DFT results

r2SCAN gives orthorhombic NiIn5 (Pmma) a formation energy relative to the convex hull of 38 meV atom⁻¹. r2SCAN gives LaCeZn2As2O2 (P4mm) a formation energy relative to the convex hull of 0.0 meV atom⁻¹, a total DOS at the Fermi energy of 0.04 per eV per atom and a γ_band of 0.72 mJ/(mol K²). r2SCAN predicts that rhombohedral In2Sn (R-3m) has a formation energy relative to the convex hull of 43 meV atom⁻¹. r²SCAN+U predicts that monoclinic Y2CoFeO6 (C2/m) has a formation energy relative to the convex hull of 49 meV atom⁻¹ and a theoretical density of 5.97 g/cm^3. r²SCAN+rVV10 gives monoclinic Ba12P5N2 (C2/m) a formation energy relative to the convex hull of 53 meV atom⁻¹ and a crystal binding energy relative to isolated atoms of 3.82 eV/atom. r2SCAN gives Y5AlGe2 (I4/mcm) a formation energy relative to the convex hull of 36 meV atom⁻¹, a crystal binding energy relative to isolated atoms of 4.70 eV/atom, a total DOS at the Fermi energy of 0.49 per eV per atom, a γ_band of 9.36 mJ/(mol K²) and a theoretical density of 4.90 g/cm^3. r²SCAN+rVV10 predicts that orthorhombic Sr4PS2 (Cmcm) has a formation energy relative to the convex hull of 80 meV atom⁻¹ and a crystal binding energy relative to isolated atoms of 4.30 eV/atom. r²SCAN+rVV10 predicts that monoclinic K2CrNpTe4 (P2/m) has a formation energy relative to the convex hull of 69 meV atom⁻¹.